Relaxed structures from a DFT study of these cases:
- a regular Ge-Ge bond with added O near the interface of GeO2 on Ge(001)
- a regular Ge-Ge bond near the interface of GeO2 on Ge(001)

They can include metastable forms and reference structures, such as a clean host or a free molecule. Learned potentials proposed many of the starting structures, and made any amorphous part.

A periodic cell (Ge124H6O64, charge -2), relaxed in r2SCAN:
194
Lattice="11.3532 0 0 0 11.3532 0 0.4811 -0.3806 28.5721" pbc="T T T"
H 4.349 9.294 0.046
O 4.996 4.85 0.104
O 5.797 0.564 0.566
O 3.155 2.84 0.812
O 8.578 8.249 0.775
H 11.139 5.434 0.986
Ge 7.21 1.374 1.304
Ge 2.034 7.447 1.282
Ge 9.76 9.493 1.306
Ge 1.971 1.667 1.464
Ge 4.276 4.04 1.509
Ge 10.182 4.372 1.525
Ge 3.865 9.184 1.475
Ge 7.451 7.134 1.648
Ge 0.199 8.417 2.645
Ge 8.608 11.206 2.649
Ge 2.948 5.648 2.749
Ge 3.064 11.193 2.704
Ge 0.182 2.772 2.763
Ge 5.919 2.8 2.82
Ge 5.736 8.375 2.85
Ge 8.743 5.614 3.012
Ge 10.077 1.28 4.089
Ge 1.532 9.897 4.141
Ge 4.499 1.268 4.156
Ge 1.556 4.215 4.199
Ge 7.193 9.873 4.171
Ge 7.266 4.183 4.305
Ge 4.405 6.925 4.273
Ge 10.22 7.061 4.252
Ge 3.029 2.736 5.531
Ge 8.716 2.708 5.597
Ge 2.969 8.442 5.575
Ge 8.688 8.467 5.563
Ge 0.131 11.277 5.585
Ge 0.204 5.606 5.682
Ge 5.825 5.561 5.706
Ge 5.862 11.271 5.659
Ge 1.589 1.347 6.98
Ge 10.113 4.154 7.03
Ge 7.284 7.038 7.014
Ge 4.41 9.838 7.02
Ge 10.088 9.857 7.022
Ge 7.298 1.325 7.054
Ge 4.406 4.115 7.055
Ge 1.613 7.029 7.064
Ge 3.003 -0.074 8.418
Ge 0.198 2.756 8.442
Ge 8.686 5.595 8.419
Ge 0.167 8.443 8.444
Ge 5.854 8.435 8.443
Ge 8.697 -0.1 8.466
Ge 5.854 2.726 8.457
Ge 3.014 5.581 8.459
Ge 7.27 4.18 9.838
Ge 4.426 1.32 9.872
Ge 10.147 1.304 9.851
Ge 1.6 4.174 9.892
Ge 4.445 6.998 9.861
Ge 10.092 7.016 9.852
Ge 1.611 9.849 9.852
Ge 7.26 9.855 9.888
Ge 8.711 2.748 11.203
Ge 0.222 -0.093 11.284
Ge 5.83 -0.094 11.306
Ge 3.016 2.732 11.303
Ge 5.836 5.562 11.273
Ge 11.53 5.632 11.269
Ge 8.677 8.422 11.294
Ge 3.071 8.466 11.276
Ge 7.276 1.383 12.643
Ge 10.121 4.146 12.62
Ge 1.685 1.249 12.738
Ge 4.445 4.153 12.736
Ge 7.204 7.003 12.691
Ge 1.629 7.056 12.671
Ge 10.149 9.828 12.685
Ge 4.397 9.912 12.792
Ge 8.748 -0.01 13.998
Ge 11.559 2.716 13.995
Ge 8.595 5.485 13.99
Ge 3.005 5.622 14.094
Ge 11.58 8.423 14.143
Ge 5.865 2.707 14.164
Ge 5.818 8.433 14.168
Ge 2.828 11.062 14.347
Ge 10.126 6.79 15.277
Ge 1.654 4.086 15.436
Ge 7.396 9.885 15.398
Ge 4.473 1.18 15.532
Ge 10.282 1.231 15.464
Ge 7.27 4.167 15.571
Ge 4.248 7.097 15.637
Ge 0.849 9.65 16.268
Ge 9.114 8.56 16.535
Ge 9.022 2.881 16.736
Ge 11.337 5.264 16.733
Ge 3.385 2.989 16.833
Ge 5.631 5.505 16.885
Ge 5.948 11.102 16.911
Ge 0.862 0.704 17.015
O 10.627 9.261 17.179
Ge 2.732 8.314 17.341
O 10.148 4.098 17.352
O 4.526 4.225 17.441
H 6.758 0.602 17.889
H 0.544 5.878 17.992
O 8.314 8.288 18.098
O 8.476 2.176 18.291
O 6.231 6.333 18.343
O 2.683 2.485 18.397
Ge 4.552 9.68 18.36
O 11.199 0.619 18.558
O 2.168 7.231 18.745
O 3.856 11.077 19.244
O 1.091 9.565 19.468
O 6.763 3.904 19.577
O 10.638 7.306 19.639
Ge 9.206 8.336 19.599
O 5.42 8.758 19.637
Ge 8.274 3.018 19.79
Ge 6.348 7.287 19.804
Ge 0.951 7.866 19.841
Ge 11.194 10.759 19.777
Ge 2.698 3.064 20.027
O 9.664 9.949 20.123
O 9.634 4.032 20.204
O 1.16 3.833 20.329
O 3.89 4.303 20.314
O 7.912 7.641 20.554
Ge 5.567 4.467 20.738
Ge 3.933 0.269 20.882
O 2.918 1.677 21.072
O 8.045 1.894 21.116
O 5.758 6.173 21.076
O 0.488 0.138 21.22
Ge 11.028 3.853 21.235
O 5.586 0.67 21.321
O 1.275 7.569 21.548
O 3.442 10.308 21.919
Ge 6.575 1.899 22.061
O 5.877 3.505 22.177
O 10.985 5.266 22.233
O 10.81 2.553 22.359
O 5.634 8.468 22.553
Ge 11.322 0.92 22.654
Ge 0.417 6.692 22.798
Ge 4.374 9.548 23.17
O 9.984 0.021 23.286
O 3.367 2.823 23.646
O 10.396 7.524 23.561
O 6.99 1.508 23.702
O 7.655 6.414 23.674
Ge 6.067 7.183 23.692
O 1.264 0.911 23.837
O 4.615 6.163 23.917
H 3.847 3.581 24.001
O 1.65 6.29 23.987
O 3.188 8.664 24.103
O 4.993 10.839 24.182
Ge 6.542 0.115 24.636
Ge 2.057 2.241 24.634
Ge 9.188 6.725 24.57
Ge 3.163 6.98 24.557
O 7.889 10.348 24.663
O 0.917 3.548 24.834
Ge 9.492 -0.284 24.929
O 9.975 5.261 25.136
O 5.978 8.212 25.133
O 10.478 9.77 25.543
H 9.467 0.933 25.828
Ge 11.214 4.339 25.962
O 8.695 7.653 25.986
O 2.751 1.602 26.11
O 6.396 0.714 26.281
O 3.108 6.764 26.298
Ge 7.048 8.022 26.481
O 1.688 10.222 26.48
O 10.379 3.031 26.794
O 0.455 7.748 26.929
Ge 11.519 9.464 26.884
Ge 2.63 0.185 27.106
O 0.876 5.122 27.167
O 6.376 6.617 27.267
Ge 1.745 6.647 27.424
O 6.866 9.465 27.458
O 4.178 10.807 27.473
Ge 5.92 10.96 27.536
O 8.106 4.363 27.652
Ge 9.35 3.242 28.212
Ge 6.94 5.435 28.434
O 10.782 9.947 28.401
O 8.6 1.664 28.502
O 1.756 0.639 28.551

A periodic cell (Ge124H6O64, charge -2), relaxed in r2SCAN:
194
Lattice="11.3532 0 0 0 11.3532 0 0.4811 -0.3806 28.5721" pbc="T T T"
O 4.98 4.782 0.134
H 4.363 9.249 0.09
O 5.74 0.506 0.581
O 3.14 2.782 0.835
O 8.559 8.169 0.785
H 11.111 5.35 0.996
Ge 2.004 7.389 1.247
Ge 7.166 1.315 1.31
Ge 9.748 9.406 1.325
Ge 1.961 1.602 1.488
Ge 4.247 3.988 1.546
Ge 10.15 4.292 1.532
Ge 3.839 9.11 1.506
Ge 7.433 7.069 1.687
Ge 8.592 11.15 2.639
Ge 0.192 8.346 2.663
Ge 3.073 11.135 2.714
Ge 0.164 2.707 2.777
Ge 5.9 2.748 2.845
Ge 2.91 5.604 2.763
Ge 5.723 8.329 2.87
Ge 8.735 5.549 3.034
Ge 10.054 1.209 4.103
Ge 4.477 1.218 4.184
Ge 1.537 4.156 4.217
Ge 1.522 9.842 4.151
Ge 7.182 9.823 4.183
Ge 7.251 4.124 4.331
Ge 4.387 6.867 4.287
Ge 10.209 7.007 4.278
Ge 3.026 2.703 5.549
Ge 8.716 2.659 5.609
Ge 2.965 8.396 5.584
Ge 8.681 8.432 5.577
Ge 0.129 11.231 5.594
Ge 5.821 5.521 5.721
Ge 0.2 5.558 5.705
Ge 5.862 11.23 5.675
Ge 1.576 1.31 6.993
Ge 7.274 7.001 7.032
Ge 4.407 9.795 7.032
Ge 10.08 9.823 7.045
Ge 7.295 1.288 7.077
Ge 4.4 4.082 7.082
Ge 10.104 4.11 7.052
Ge 1.612 6.986 7.089
Ge 3 -0.099 8.413
Ge 8.69 5.575 8.427
Ge 8.71 -0.112 8.495
Ge 0.206 2.727 8.456
Ge 5.867 2.71 8.472
Ge 3.036 5.565 8.488
Ge 0.168 8.414 8.453
Ge 5.858 8.405 8.458
Ge 4.421 1.295 9.866
Ge 10.149 1.309 9.895
Ge 1.601 4.149 9.909
Ge 7.278 4.172 9.858
Ge 4.46 6.983 9.904
Ge 10.1 6.981 9.872
Ge 1.607 9.831 9.851
Ge 7.268 9.828 9.903
Ge 8.735 2.787 11.247
Ge 0.231 -0.116 11.294
Ge 5.833 -0.099 11.294
Ge 3.053 2.734 11.313
Ge 5.872 5.555 11.312
Ge 11.54 5.604 11.295
Ge 8.694 8.402 11.309
Ge 3.045 8.45 11.279
Ge 7.251 1.404 12.618
Ge 1.664 1.275 12.732
Ge 10.135 4.173 12.716
Ge 1.617 7.039 12.695
Ge 7.262 6.982 12.738
Ge 10.167 9.809 12.705
Ge 4.454 4.16 12.768
Ge 4.429 9.849 12.757
Ge 8.689 -0.033 13.922
Ge 0.26 2.74 14.067
Ge 3.006 5.625 14.118
Ge 8.716 5.593 14.136
Ge 3.093 -0.07 14.247
Ge 5.904 2.752 14.181
Ge 0.266 8.438 14.184
Ge 5.804 8.388 14.151
Ge 7.305 9.905 15.323
Ge 10.084 1.345 15.359
Ge 1.659 4.141 15.522
Ge 10.214 6.923 15.54
Ge 7.285 4.225 15.606
Ge 4.566 1.297 15.689
Ge 4.3 7.055 15.658
Ge 1.678 9.856 15.705
Ge 8.969 8.711 16.579
Ge 11.261 -0.2 16.774
Ge 8.964 2.931 16.808
Ge 6.032 -0.217 16.947
Ge 3.373 3.068 16.936
Ge 11.382 5.273 16.921
Ge 5.663 5.508 16.944
O 10.254 9.757 17.236
Ge 2.95 8.425 17.295
O 10.146 4.094 17.39
O 4.52 4.284 17.557
H 6.929 0.586 17.887
O 8.17 8.482 18.154
O 8.483 2.132 18.335
H 0.595 5.672 18.264
O 6.341 6.356 18.349
O 11.268 0.579 18.377
O 2.579 2.506 18.422
Ge 4.692 9.719 18.423
O 2.042 7.47 18.575
O 3.938 11.093 19.267
O 10.607 7.533 19.419
O 6.73 3.842 19.589
Ge 9.142 8.494 19.611
O 5.451 8.74 19.707
O 1.077 9.779 19.661
Ge 8.244 2.969 19.841
Ge 6.391 7.27 19.842
Ge 0.901 8.051 19.787
Ge 11.118 10.93 19.798
Ge 2.641 3.004 20.088
O 9.627 3.956 20.196
O 9.614 10.088 20.19
O 3.86 4.233 20.346
O 1.137 3.776 20.496
O 7.95 7.659 20.588
Ge 5.537 4.423 20.755
Ge 3.951 0.23 20.928
O 11.527 0.715 21.029
O 2.899 1.604 21.098
O 5.76 6.132 21.054
O 8.033 1.861 21.177
Ge 10.959 3.874 21.32
O 5.592 0.65 21.37
O 1.204 7.628 21.462
O 3.44 10.24 21.911
Ge 6.56 1.884 22.127
O 10.846 5.431 22.052
O 5.878 3.496 22.205
O 10.681 2.742 22.614
O 5.634 8.429 22.569
Ge 11.209 1.078 22.693
Ge 0.382 6.738 22.74
Ge 4.357 9.486 23.187
O 10.002 -0.013 23.265
O 3.377 2.815 23.65
O 7.665 6.404 23.642
O 10.406 7.554 23.59
O 1.255 0.95 23.737
Ge 6.07 7.146 23.713
O 6.94 1.503 23.77
O 1.671 6.211 23.799
O 4.627 6.107 23.876
H 3.894 3.526 24.049
O 3.17 8.585 24.097
O 4.953 10.805 24.171
Ge 3.141 6.88 24.5
Ge 2.066 2.219 24.632
Ge 9.19 6.698 24.559
O 7.854 10.325 24.599
Ge 6.496 0.073 24.663
Ge 9.444 -0.296 24.907
O 0.943 3.527 24.875
O 9.965 5.192 25.013
O 5.972 8.157 25.158
O 10.379 9.76 25.573
H 9.397 0.955 25.757
Ge 11.141 4.271 25.939
O 8.681 7.572 26
O 2.764 1.536 26.08
O 3.036 6.561 26.209
O 6.359 0.641 26.309
O 1.61 10.249 26.414
Ge 7.039 7.953 26.515
O 10.286 2.959 26.741
O 0.47 7.711 26.708
Ge 11.492 9.409 26.847
Ge 2.606 0.137 27.104
O 0.711 5.092 27.174
O 6.348 6.566 27.304
Ge 1.673 6.578 27.367
O 4.138 10.704 27.433
O 6.879 9.42 27.454
Ge 5.877 10.879 27.562
O 8.081 4.328 27.653
Ge 9.309 3.181 28.204
O 10.829 9.814 28.415
O 8.536 1.612 28.495
Ge 6.918 5.376 28.471
O 1.753 0.599 28.552

A periodic cell (Ge124H6O64, charge -1, net moment 1 μB), relaxed in r2SCAN:
194
Lattice="11.3532 0 0 0 11.3532 0 0.4811 -0.3806 28.5721" pbc="T T T"
O 4.994 4.803 0.127
H 4.361 9.254 0.076
O 5.77 0.526 0.59
O 3.151 2.802 0.831
O 8.569 8.198 0.792
H 11.126 5.388 1.011
Ge 7.191 1.338 1.315
Ge 2.017 7.407 1.267
Ge 9.754 9.439 1.323
Ge 1.966 1.624 1.47
Ge 4.264 4.005 1.534
Ge 10.166 4.322 1.533
Ge 3.852 9.133 1.497
Ge 7.442 7.088 1.675
Ge 0.194 8.368 2.66
Ge 3.065 11.153 2.709
Ge 8.598 11.167 2.651
Ge 0.172 2.727 2.771
Ge 5.908 2.764 2.841
Ge 2.926 5.616 2.758
Ge 5.729 8.338 2.866
Ge 8.738 5.569 3.031
Ge 10.064 1.234 4.1
Ge 4.484 1.232 4.173
Ge 1.544 4.175 4.209
Ge 7.183 9.838 4.181
Ge 1.525 9.858 4.15
Ge 7.256 4.143 4.326
Ge 4.392 6.884 4.284
Ge 10.213 7.023 4.272
Ge 3.024 2.709 5.543
Ge 8.712 2.671 5.608
Ge 2.963 8.406 5.584
Ge 8.679 8.439 5.574
Ge 0.124 11.24 5.594
Ge 5.818 5.529 5.719
Ge 0.2 5.568 5.698
Ge 5.857 11.238 5.671
Ge 1.575 1.319 6.985
Ge 10.103 4.121 7.045
Ge 7.273 7.009 7.026
Ge 4.403 9.804 7.029
Ge 10.076 9.829 7.042
Ge 7.291 1.294 7.07
Ge 4.399 4.087 7.075
Ge 1.61 6.992 7.083
Ge 2.989 -0.1 8.411
Ge 8.678 5.572 8.425
Ge 8.698 -0.114 8.491
Ge 0.194 2.727 8.453
Ge 5.857 2.706 8.469
Ge 3.023 5.56 8.484
Ge 0.155 8.409 8.451
Ge 5.848 8.407 8.455
Ge 1.595 9.828 9.844
Ge 4.41 1.293 9.862
Ge 10.137 1.305 9.887
Ge 1.591 4.146 9.904
Ge 7.267 4.166 9.854
Ge 4.451 6.978 9.895
Ge 10.086 6.978 9.867
Ge 7.258 9.826 9.898
Ge 8.715 2.771 11.244
Ge 0.212 -0.126 11.288
Ge 5.815 -0.109 11.29
Ge 3.034 2.724 11.31
Ge 5.855 5.545 11.307
Ge 11.519 5.591 11.29
Ge 3.025 8.435 11.27
Ge 8.676 8.392 11.307
Ge 7.232 1.391 12.617
Ge 1.645 1.263 12.724
Ge 10.118 4.157 12.707
Ge 1.597 7.027 12.684
Ge 7.244 6.969 12.734
Ge 4.414 9.832 12.745
Ge 10.149 9.801 12.697
Ge 4.436 4.151 12.761
Ge 8.664 -0.053 13.922
Ge 11.588 2.719 14.063
Ge 2.981 5.608 14.112
Ge 8.691 5.568 14.127
Ge 5.779 8.367 14.148
Ge 3.066 -0.098 14.235
Ge 5.877 2.735 14.178
Ge 0.242 8.42 14.177
Ge 7.281 9.882 15.321
Ge 10.061 1.324 15.357
Ge 1.635 4.122 15.512
Ge 10.19 6.901 15.524
Ge 7.263 4.205 15.602
Ge 4.539 1.271 15.675
Ge 4.274 7.034 15.653
Ge 1.657 9.833 15.698
Ge 8.942 8.679 16.575
Ge 8.939 2.909 16.805
Ge 11.236 11.125 16.766
Ge 3.34 3.034 16.928
Ge 11.357 5.257 16.911
Ge 5.636 5.485 16.939
Ge 6.009 11.12 16.94
O 10.238 9.72 17.211
Ge 2.933 8.409 17.3
O 10.115 4.085 17.37
O 4.508 4.238 17.526
H 6.911 0.59 17.857
O 8.161 8.447 18.153
O 8.476 2.124 18.339
H 0.57 5.664 18.25
O 6.286 6.358 18.337
O 11.25 0.547 18.366
O 2.545 2.493 18.417
Ge 4.677 9.709 18.428
O 2.025 7.451 18.57
O 3.931 11.088 19.264
O 10.601 7.51 19.43
O 6.751 3.861 19.588
Ge 9.133 8.469 19.613
O 5.443 8.736 19.707
O 1.069 9.759 19.664
Ge 8.257 2.975 19.843
Ge 6.373 7.258 19.84
Ge 0.894 8.03 19.796
Ge 11.109 10.91 19.798
Ge 2.639 2.994 20.085
O 9.65 3.954 20.189
O 9.602 10.068 20.179
O 3.875 4.21 20.312
O 1.15 3.786 20.509
O 7.936 7.635 20.583
Ge 5.542 4.414 20.751
Ge 3.958 0.229 20.926
O 11.52 0.707 21.017
O 2.894 1.594 21.093
O 5.741 6.125 21.053
O 8.045 1.867 21.177
Ge 10.969 3.873 21.329
O 5.601 0.656 21.353
O 1.217 7.603 21.466
O 3.459 10.239 21.911
Ge 6.571 1.881 22.123
O 10.857 5.417 22.089
O 5.88 3.49 22.202
O 10.688 2.732 22.615
O 5.65 8.423 22.576
Ge 11.213 1.068 22.684
Ge 0.395 6.732 22.758
Ge 4.38 9.492 23.188
O 10.011 -0.028 23.259
O 3.384 2.807 23.631
O 10.418 7.559 23.598
O 1.254 0.946 23.737
O 7.678 6.404 23.676
Ge 6.085 7.154 23.736
O 6.968 1.497 23.762
O 1.677 6.235 23.843
O 4.639 6.121 23.917
H 3.897 3.523 24.025
O 3.187 8.606 24.104
O 4.981 10.812 24.169
Ge 3.155 6.908 24.524
Ge 2.075 2.215 24.619
Ge 9.21 6.711 24.58
O 7.881 10.323 24.629
Ge 6.524 0.075 24.665
Ge 9.477 -0.301 24.91
O 0.969 3.536 24.881
O 10.004 5.223 25.062
O 5.991 8.187 25.167
O 10.434 9.764 25.567
H 9.444 0.952 25.758
Ge 11.189 4.291 25.959
O 8.704 7.601 26.014
O 2.778 1.522 26.061
O 3.056 6.636 26.247
O 6.383 0.656 26.309
Ge 7.06 7.979 26.519
O 1.661 10.204 26.459
O 10.332 2.982 26.765
O 11.803 7.712 26.83
Ge 11.506 9.424 26.876
Ge 2.628 0.139 27.102
O 0.786 5.091 27.196
O 6.367 6.582 27.296
Ge 1.703 6.597 27.4
O 6.889 9.431 27.481
O 4.165 10.736 27.469
Ge 5.905 10.903 27.567
O 8.1 4.338 27.656
Ge 9.333 3.201 28.209
O 10.809 9.873 28.421
O 1.76 0.622 28.539
O 8.57 1.629 28.507
Ge 6.934 5.392 28.458

A periodic cell (Ge124H6O64), relaxed in r2SCAN:
194
Lattice="11.3532 0 0 0 11.3532 0 0.4811 -0.3806 28.5721" pbc="T T T"
O 5.014 4.83 0.112
H 4.367 9.271 0.057
O 5.804 0.552 0.589
O 3.169 2.825 0.826
O 8.587 8.233 0.79
H 11.157 5.423 1.018
Ge 7.222 1.365 1.309
Ge 2.039 7.432 1.277
Ge 9.77 9.476 1.313
Ge 1.976 1.65 1.446
Ge 4.289 4.027 1.515
Ge 10.191 4.354 1.522
Ge 3.872 9.164 1.48
Ge 7.459 7.112 1.651
Ge 2.952 5.635 2.746
Ge 0.206 8.396 2.652
Ge 3.066 11.176 2.7
Ge 8.614 11.191 2.652
Ge 0.188 2.751 2.757
Ge 5.927 2.786 2.828
Ge 5.744 8.354 2.854
Ge 8.751 5.593 3.016
Ge 10.082 1.264 4.09
Ge 1.537 9.879 4.144
Ge 4.501 1.253 4.154
Ge 1.561 4.199 4.193
Ge 7.196 9.858 4.169
Ge 7.272 4.168 4.312
Ge 4.407 6.908 4.275
Ge 10.226 7.043 4.258
Ge 3.033 2.724 5.528
Ge 8.72 2.69 5.6
Ge 2.973 8.423 5.578
Ge 8.688 8.454 5.563
Ge 0.13 11.257 5.586
Ge 5.826 5.545 5.708
Ge 0.21 5.585 5.683
Ge 5.864 11.255 5.658
Ge 1.586 1.335 6.971
Ge 10.114 4.138 7.032
Ge 7.284 7.025 7.013
Ge 4.413 9.822 7.019
Ge 10.082 9.844 7.03
Ge 7.299 1.309 7.056
Ge 4.408 4.1 7.059
Ge 1.618 7.006 7.07
Ge 2.994 -0.09 8.402
Ge 0.197 2.737 8.442
Ge 8.682 5.58 8.415
Ge 0.155 8.415 8.441
Ge 5.853 8.419 8.444
Ge 8.698 -0.105 8.479
Ge 5.859 2.713 8.458
Ge 3.024 5.564 8.473
Ge 7.271 4.172 9.841
Ge 1.597 9.835 9.829
Ge 4.413 1.303 9.851
Ge 10.14 1.312 9.871
Ge 1.594 4.153 9.893
Ge 4.457 6.984 9.877
Ge 10.087 6.988 9.857
Ge 7.263 9.835 9.887
Ge 8.711 2.768 11.232
Ge 0.21 -0.123 11.274
Ge 5.814 -0.104 11.278
Ge 3.033 2.729 11.301
Ge 5.855 5.549 11.294
Ge 11.514 5.591 11.278
Ge 3.021 8.432 11.252
Ge 8.674 8.396 11.299
Ge 7.231 1.391 12.607
Ge 1.642 1.264 12.71
Ge 4.436 4.155 12.747
Ge 10.115 4.155 12.691
Ge 1.596 7.027 12.667
Ge 7.242 6.97 12.722
Ge 4.413 9.831 12.725
Ge 10.149 9.806 12.684
Ge 8.66 -0.057 13.916
Ge 11.58 2.715 14.05
Ge 2.977 5.607 14.099
Ge 8.685 5.562 14.113
Ge 5.771 8.364 14.136
Ge 3.058 -0.106 14.218
Ge 5.872 2.735 14.167
Ge 0.238 8.42 14.162
Ge 10.057 1.322 15.348
Ge 7.276 9.876 15.31
Ge 1.63 4.118 15.493
Ge 10.187 6.897 15.501
Ge 7.258 4.203 15.59
Ge 4.268 7.032 15.641
Ge 4.533 1.264 15.654
Ge 1.654 9.829 15.686
Ge 8.936 8.667 16.562
Ge 8.934 2.907 16.797
Ge 11.23 11.117 16.755
Ge 3.328 3.022 16.912
Ge 11.354 5.257 16.893
Ge 5.629 5.482 16.926
Ge 6.008 11.121 16.927
O 10.24 9.705 17.181
O 10.105 4.093 17.346
Ge 2.936 8.411 17.298
O 4.508 4.221 17.491
H 6.916 0.607 17.823
O 8.17 8.431 18.142
H 0.573 5.671 18.227
O 8.483 2.131 18.333
O 6.259 6.372 18.319
O 11.249 0.536 18.353
O 2.534 2.495 18.402
Ge 4.683 9.715 18.425
O 2.029 7.447 18.556
O 3.943 -0.257 19.255
O 10.612 7.502 19.424
O 6.783 3.891 19.58
Ge 9.143 8.459 19.605
O 1.078 9.753 19.648
O 5.454 8.745 19.698
Ge 8.281 2.993 19.838
Ge 6.373 7.259 19.832
Ge 0.905 8.025 19.792
Ge 11.119 10.905 19.792
Ge 2.651 2.999 20.071
O 9.683 3.964 20.174
O 9.611 10.06 20.163
O 3.902 4.202 20.275
O 1.175 3.806 20.505
O 7.941 7.628 20.57
Ge 5.56 4.419 20.74
Ge 3.978 0.242 20.918
O 11.534 0.705 21.006
O 5.737 6.133 21.044
O 2.904 1.599 21.078
O 8.069 1.884 21.168
O 5.622 0.672 21.334
Ge 10.993 3.884 21.326
O 1.238 7.599 21.459
O 3.485 10.252 21.906
Ge 6.593 1.891 22.113
O 10.882 5.418 22.107
O 5.896 3.498 22.192
O 10.713 2.738 22.606
O 5.671 8.43 22.574
Ge 11.23 1.073 22.673
Ge 0.416 6.743 22.763
Ge 4.408 9.51 23.183
O 10.03 -0.024 23.251
O 3.402 2.815 23.609
O 10.437 7.576 23.594
O 1.265 0.958 23.736
O 7.003 1.505 23.748
O 7.698 6.419 23.694
Ge 6.106 7.173 23.746
O 4.657 6.144 23.942
O 1.692 6.27 23.871
H 3.915 3.534 23.998
O 3.211 8.637 24.107
O 5.014 10.83 24.161
Ge 3.176 6.944 24.536
Ge 2.097 2.229 24.603
Ge 9.235 6.734 24.587
O 7.914 10.335 24.649
Ge 6.558 0.09 24.658
Ge 9.513 -0.291 24.907
O 1.01 3.564 24.884
O 10.044 5.26 25.093
O 6.016 8.222 25.165
O 10.485 9.778 25.561
H 9.492 0.963 25.756
O 2.806 1.528 26.041
Ge 11.239 4.322 25.966
O 8.732 7.634 26.018
O 6.412 0.679 26.302
O 3.08 6.704 26.27
Ge 7.087 8.012 26.514
O 1.709 10.188 26.485
O 10.382 3.012 26.774
O 11.805 7.733 26.922
Ge 11.531 9.452 26.891
Ge 2.656 0.156 27.09
O 0.847 5.112 27.21
O 6.392 6.606 27.279
Ge 1.736 6.629 27.418
O 6.903 9.449 27.496
O 4.194 10.776 27.495
O 8.126 4.354 27.649
Ge 5.937 10.933 27.562
Ge 9.365 3.225 28.2
Ge 6.956 5.415 28.434
O 10.811 9.93 28.42
O 1.773 0.653 28.518
O 8.612 1.652 28.509
